Simulation summary

Calculations on CdPtLa₂Mg₄ (Amm2) with r2SCAN+SOC yield an enthalpy of formation of -0.46 eV atom⁻¹.
Calculations on OsUB₄ (Cmmm) with OFR2 (remark: doubtful: it includes the strain energy of another functional's geometry) yield an enthalpy of formation of -0.47 eV atom⁻¹.
With DFT (r2SCAN), we obtain for Li2InGaSe4 (I-42m) an enthalpy of formation of -0.90 eV atom⁻¹.
Calculations on TlZr₅ (P-62m) with PET-OMat-S (machine-learned potential) yield an enthalpy of formation of -0.01 eV atom⁻¹.
With hybrid DFT (HSE06), we obtain for TeSe (P6₃/mmc) (remark: doubtful: it includes the strain energy of another functional's geometry) an enthalpy of formation of 0.35 eV atom⁻¹.
Calculations on In₂Ni₈Sb (C2/m) with DFT (PBEsol) yield an enthalpy of formation of 0.00 eV atom⁻¹.
With SevenNet-l3i5 (machine-learned potential), we obtain for Zn₈S₃O₂SeTe₂ (Pmm2) an enthalpy of formation of -0.72 eV atom⁻¹.
With hybrid DFT (HSE06), we obtain for B₂Al₂P₃Sb (Cm) an enthalpy of formation of -0.24 eV atom⁻¹.